Zn₃SeS₂ in I4̄m2, No. 119 by r2SCAN → net spin moment 0.00 μ_B/atom
ZrInAl2 in I4/mmm by r2SCAN → modulus of elasticity in shear 75 GPa, modulus of elasticity in tension 180 GPa
CdBeSe₂ in Pna2₁, No. 33 by HSE06 → theoretical E_gap 2.86 eV
Zr₉In₄C₆ in R3̄m, No. 166 by r2SCAN → mean atomic volume 16.9 A^3/atom
MoIrPt₂ in C2/m, No. 12 by r2SCAN → modulus of elasticity in shear 136 GPa, modulus of elasticity in tension 356 GPa
Tl3Ta24S16 in P-1 by r2SCAN → formation enthalpy -0.78 eV per atom
ZnFeCr₄O₈ in F4̄3m, No. 216, (110) surface by r2SCAN (remark: may be polar) → surface formation energy 1.61 J/m^2
Cs₃Ba₇N in P4/mbm, No. 127 by r2SCAN+rVV10 → volumetric mass density 3.16 g/cc, cohesive energy 2.07 eV per atom